Calculated properties

Task: estimate the DFT (PBE) result for Ga₄AlAs₅ [I4̄, no. 82].
Answer: electron effective mass 0.05 m₀

Q: What does DFT-LDA give for Mg2TiGeO6 [R3] (-0.8% uniaxial strain along [0001])?
A: The electron effective mass is 1.28 m₀.

Q: What does r²SCAN+rVV10 give for PbSbS₂Br [C2/m, no. 12] (-1% uniaxial strain along [100])?
A: The electron effective mass is 0.35 m₀.

Q: What does DFT (r2SCAN) give for a sheet of HfZrS4 (+6% biaxial strain in its plane)?
A: The electron effective mass is 0.57 m₀.